{"formula": "tetragonal Br₂Cl₂MgRb₂", "sg": "I4/mmm, no. 139", "xc": "HISS", "remark": "without LO-TO splitting", "highest phonon wavenumber at q = 0 (without LO–TO splitting) [cm⁻¹]": 250}